IrF3 adsorbed on Si-terminated IrSi(011) (axes b < a < c) by detailed balance with unit sticking on rev-vdW-DF2 (remark: this method missed its lab check on binding energies; some starts fell apart, so it may be short-lived) => log10(k_des/s⁻¹) at 200 °C -35.3, log10(k_des/s⁻¹) at 300 °C -26.0, log10(k_des/s⁻¹) at 400 °C -19.4
a-InGaZnO (In:Ga:Zn = 2:1:2), O atom (neighbours Zn at 1.89 Å (which has 4 O), Zn at 1.94 Å (4 O), In at 2.08 Å (5 O)), defect-free, quenched sample 1, 1 eV broadening, energy scale calibrated to ZnO's measured peak by r²SCAN with a full core hole (remark: not checked against measurements; a learned potential made the glass) => O K-edge XAS peak cross-section (1st of 3 peaks) 0.89 Mb, O K-edge XAS peak cross-section (peak 2 of 3) 0.90 Mb, σ_abs at the 3rd of 3 O K-edge peaks 0.45 Mb